Simulation summary

| Crystal | Symmetry | Theory | Bulk modulus B_0 [GPa] |
|---|---|---|---|
| Ga2 Mg2 S5 | P-3m1 | r²SCAN+rVV10 | 47 |